First-principles data

| formula | case | functional | remark | share of the conduction band edge on Nb [%] | spin splitting of the conduction band edge (minority minus majority) [eV] |
|---|---|---|---|---|---|
| 2H-MoTe2 (P63/mmc) with Nb on 12.5% of the Mo sites (1.6×10²¹ cm⁻³) | bulk layered crystal, periodic array of neutral dopants, at the undoped r2SCAN+rVV10 lattice, no spin-orbit coupling | TASK on r²SCAN+rVV10 geometries | not checked against measurements | 2.5 | 0.033 |